Computed values

Within DFT-r2SCAN, Sr$_{2}$SnO(PO$_{4}$)$_{2}$ in C2/c is found to have a tin 5s occupation number per atom of 0.7, a band center ε_5s − E$_{VBM}$ of occupied Sn states of -7.19 eV, a tin 5p occupation number per atom of 0.9, a band center ε_5p − E$_{VBM}$ of occupied Sn states of -4.75 eV, a phosphorus 3p occupation number per atom of 1.1 and a band center ε_3p − E$_{VBM}$ of occupied P states of -4.77 eV.
Co4SnSb12 in Im-3 was studied in DFT-r2SCAN, where its antimony 5s occupation number per atom equals 1.7, its occupied Sb 5s band center relative to the Fermi level equals -9.54 eV, its antimony 5p occupation number per atom equals 3.3 and its occupied Sb 5p band center relative to the Fermi level equals -3.47 eV.
Ba5Si2Bi in I4/mcm was studied in DFT-r2SCAN, where its bismuth 6p occupation number per atom equals 4.9 and its occupied Bi 6p band center relative to the Fermi level equals -2.09 eV.
Tl$_{3}$NpTi$_{2}$Te$_{6}$ in C2/m was studied in r²SCAN+rVV10, where its thallium 6s occupation number per atom equals 1.9, its occupied Tl 6s band center relative to the Fermi level equals -5.71 eV, its thallium 6p occupation number per atom equals 1.1, its neptunium 6d occupation number per atom equals 2.1, its neptunium 5f occupation number per atom equals 4.2 and its occupied Np 5f band center relative to the Fermi level equals -1.00 eV.
SrNi2O4 in P21/m was studied in r²SCAN+U, where its nickel 3d occupation number per atom equals 8.1, its band center ε_3d − E$_{VBM}$ of occupied Ni states equals -3.80 eV, its oxygen 2p occupation number per atom equals 5.1 and its band center ε_2p − E$_{VBM}$ of occupied O states equals -3.42 eV.
ErNiGe$_{2}$ in Immm was studied in DFT-r2SCAN, where its erbium 5d occupation number per atom equals 2.3, its occupied Er 5d band center relative to the Fermi level equals -3.19 eV, its nickel 3d occupation number per atom equals 8.9, its occupied Ni 3d band center relative to the Fermi level equals -2.47 eV, its germanium 4s occupation number per atom equals 1.4 and its occupied Ge 4s band center relative to the Fermi level equals -9.08 eV.
Ru$_{2}$AlSn in P4/mmm was studied in DFT-r2SCAN, where its ruthenium 4d occupation number per atom equals 7.7, its occupied Ru 4d band center relative to the Fermi level equals -2.10 eV, its aluminum 3p occupation number per atom equals 2.0, its occupied Al 3p band center relative to the Fermi level equals -3.73 eV, its tin 5s occupation number per atom equals 1.1 and its occupied Sn 5s band center relative to the Fermi level equals -8.86 eV.
Na$_{2}$SrLaF$_{8}$ in I$\bar{4}$m2 was studied in DFT-r2SCAN, where its lanthanum 5d occupation number per atom equals 0.9, its occupied La 5d band center relative to the Fermi level equals -1.77 eV, its lanthanum 4f occupation number per atom equals 0.2, its occupied La 4f band center relative to the Fermi level equals -0.92 eV, its fluorine 2p occupation number per atom equals 5.6 and its occupied F 2p band center relative to the Fermi level equals -1.03 eV.
Within DFT-r2SCAN, ScSbO$_{3}$ in C2/c is found to have a scandium 3d occupation number per atom of 1.1, a band center ε_3d − E$_{VBM}$ of occupied Sc states of -3.22 eV, an antimony 5s occupation number per atom of 1.5, a band center ε_5s − E$_{VBM}$ of occupied Sb states of -5.77 eV, an antimony 5p occupation number per atom of 1.5 and a band center ε_5p − E$_{VBM}$ of occupied Sb states of -3.35 eV.
Within DFT-r2SCAN, Sc$_{2}$RuGa$_{3}$ in P6$_{3}$/mmc is found to have a gallium 4p occupation number per atom of 2.4 and an occupied Ga 4p band center relative to the Fermi level of -3.40 eV.
SrMgPdZn in R3m was studied in DFT-r2SCAN, where its palladium 4d occupation number per atom equals 9.7, its occupied Pd 4d band center relative to the Fermi level equals -3.10 eV, its zinc 3d occupation number per atom equals 10 and its occupied Zn 3d band center relative to the Fermi level equals -7.51 eV.
LaAu$_{4}$InAl$_{2}$ in R$\bar{3}$m was studied in DFT-r2SCAN, where its indium 5s occupation number per atom equals 1.3, its occupied In 5s band center relative to the Fermi level equals -5.49 eV, its indium 5p occupation number per atom equals 2.2, its occupied In 5p band center relative to the Fermi level equals -3.56 eV, its aluminum 3p occupation number per atom equals 2.3 and its occupied Al 3p band center relative to the Fermi level equals -3.83 eV.
CsDyZnSe3 in Cmcm was studied in r²SCAN+rVV10, where its cesium 5p occupation number per atom equals 6.0, its band center ε_5p − E$_{VBM}$ of occupied Cs states equals -7.94 eV, its dysprosium 5d occupation number per atom equals 1.9, its zinc 3d occupation number per atom equals 10, its band center ε_3d − E$_{VBM}$ of occupied Zn states equals -6.43 eV and its selenium 4p occupation number per atom equals 4.9.
Within r²SCAN+U, Mg2FeAsO6 in R3 is found to have an oxygen 2p occupation number per atom of 5.2 and a band center ε_2p − E$_{VBM}$ of occupied O states of -2.48 eV.
Within r²SCAN+rVV10, Ba7ZnBi2O2 in I4/mmm is found to have a barium 5p occupation number per atom of 5.9, an occupied Ba 5p band center relative to the Fermi level of -14.54 eV, a zinc 3d occupation number per atom of 10, an occupied Zn 3d band center relative to the Fermi level of -6.98 eV, a bismuth 6s occupation number per atom of 1.8 and an occupied Bi 6s band center relative to the Fermi level of -10.61 eV.
Sr$_{3}$InGe$_{3}$ in C2/m was studied in DFT-r2SCAN, where its germanium 4p occupation number per atom equals 3.5 and its occupied Ge 4p band center relative to the Fermi level equals -2.28 eV.
Li$_{3}$Mn$_{2}$Cl$_{8}$ in C2/m was studied in r²SCAN+U, where its manganese 3d occupation number per atom equals 5.1, its occupied Mn 3d band center relative to the Fermi level equals -3.64 eV, its chlorine 3p occupation number per atom equals 5.6 and its occupied Cl 3p band center relative to the Fermi level equals -2.44 eV.
Within r²SCAN+rVV10, Tl$_{3}$PaSe$_{4}$ in Cmmm is found to have a selenium 4p occupation number per atom of 4.3 and a band center ε_4p − E$_{VBM}$ of occupied Se states of -2.62 eV.
Within DFT-r2SCAN, rhombohedral VWMnCo9 in #160 is found to have a cobalt 3d occupation number per atom of 7.8 and an occupied Co 3d band center relative to the Fermi level of -2.46 eV.
RbBa$_{2}$PuO$_{6}$ in P2$_{1}$/c was studied in r²SCAN+U, where its plutonium 5f occupation number per atom equals 4.7, its band center ε_5f − E$_{VBM}$ of occupied Pu states equals -1.64 eV, its oxygen 2p occupation number per atom equals 4.8 and its band center ε_2p − E$_{VBM}$ of occupied O states equals -1.65 eV.
Within DFT-r2SCAN, Mn2CrAl in P4/mmm is found to have a manganese 3d occupation number per atom of 5.6, an occupied Mn 3d band center relative to the Fermi level of -3.38 eV, a chromium 3d occupation number per atom of 5.0, an occupied Cr 3d band center relative to the Fermi level of -2.70 eV, an aluminum 3p occupation number per atom of 2.7 and an occupied Al 3p band center relative to the Fermi level of -3.73 eV.
Within r²SCAN+rVV10, AuBr$_{2}$Cl in P2$_{1}$/c is found to have a gold 5d occupation number per atom of 9.1, a band center ε_5d − E$_{VBM}$ of occupied Au states of -3.93 eV, a bromine 4p occupation number per atom of 5.2, a band center ε_4p − E$_{VBM}$ of occupied Br states of -2.05 eV, a chlorine 3p occupation number per atom of 5.4 and a band center ε_3p − E$_{VBM}$ of occupied Cl states of -1.81 eV.
Within DFT-r2SCAN, Y3P2Se in Immm is found to have an yttrium 4d occupation number per atom of 2.0, a phosphorus 3p occupation number per atom of 4.0, an occupied P 3p band center relative to the Fermi level of -3.19 eV, a selenium 4p occupation number per atom of 4.6 and an occupied Se 4p band center relative to the Fermi level of -4.75 eV.
C$_{4}$H$_{2}$N$_{2}$O$_{2}$STl$_{2}$ in P2$_{1}$/c was studied in r²SCAN+rVV10, where its sulfur 3p occupation number per atom equals 4.3 and its band center ε_3p − E$_{VBM}$ of occupied S states equals -2.11 eV.
Within r²SCAN+rVV10, C$_{8}$H$_{6}$BrN$_{3}$O$_{2}$ in P$\bar{1}$ is found to have a nitrogen 2p occupation number per atom of 3.4, a band center ε_2p − E$_{VBM}$ of occupied N states of -5.53 eV, a bromine 4p occupation number per atom of 5.0 and a band center ε_4p − E$_{VBM}$ of occupied Br states of -2.60 eV.
Within DFT-r2SCAN, Ho$_{5}$Si$_{3}$B in P6$_{3}$/mcm is found to have a holmium 5d occupation number per atom of 2.1, an occupied Ho 5d band center relative to the Fermi level of -2.18 eV, a silicon 3p occupation number per atom of 3.1, an occupied Si 3p band center relative to the Fermi level of -1.94 eV, a boron 2p occupation number per atom of 2.3 and an occupied B 2p band center relative to the Fermi level of -1.34 eV.
Within DFT-r2SCAN, Pd$_{3}$AgAu in C2/m is found to have a palladium 4d occupation number per atom of 9.4, an occupied Pd 4d band center relative to the Fermi level of -2.09 eV, a silver 4d occupation number per atom of 9.8, an occupied Ag 4d band center relative to the Fermi level of -4.20 eV, a gold 5d occupation number per atom of 9.7 and an occupied Au 5d band center relative to the Fermi level of -3.94 eV.
RuPtGa$_{2}$ in P4/mmm was studied in DFT-r2SCAN, where its gallium 4p occupation number per atom equals 2.1 and its occupied Ga 4p band center relative to the Fermi level equals -4.84 eV.
ThCdAsN in R$\bar{3}$m was studied in DFT-r2SCAN, where its thorium 6d occupation number per atom equals 1.8, its band center ε_6d − E$_{VBM}$ of occupied Th states equals -3.06 eV, its thorium 5f occupation number per atom equals 0.6, its band center ε_5f − E$_{VBM}$ of occupied Th states equals -1.96 eV, its cadmium 4d occupation number per atom equals 10 and its band center ε_4d − E$_{VBM}$ of occupied Cd states equals -8.98 eV.
NaCrHf$_{2}$F$_{11}$ in P$\bar{1}$ was studied in r²SCAN+U, where its chromium 3d occupation number per atom equals 4.2, its band center ε_3d − E$_{VBM}$ of occupied Cr states equals -1.62 eV, its hafnium 5d occupation number per atom equals 1.4, its band center ε_5d − E$_{VBM}$ of occupied Hf states equals -7.44 eV, its fluorine 2p occupation number per atom equals 5.6 and its band center ε_2p − E$_{VBM}$ of occupied F states equals -6.32 eV.
Ti$_{6}$VBi in Amm2 was studied in DFT-r2SCAN, where its titanium 3d occupation number per atom equals 3.0, its occupied Ti 3d band center relative to the Fermi level equals -1.25 eV, its vanadium 3d occupation number per atom equals 3.9, its occupied V 3d band center relative to the Fermi level equals -1.41 eV, its bismuth 6s occupation number per atom equals 1.6 and its occupied Bi 6s band center relative to the Fermi level equals -12.18 eV.
Rb$_{2}$Be$_{2}$Si$_{6}$O$_{15}$ in Cmc2$_{1}$ was studied in DFT-r2SCAN, where its rubidium 4p occupation number per atom equals 6.0, its band center ε_4p − E$_{VBM}$ of occupied Rb states equals -8.24 eV, its silicon 3p occupation number per atom equals 0.9, its band center ε_3p − E$_{VBM}$ of occupied Si states equals -4.81 eV, its oxygen 2p occupation number per atom equals 5.2 and its band center ε_2p − E$_{VBM}$ of occupied O states equals -2.89 eV.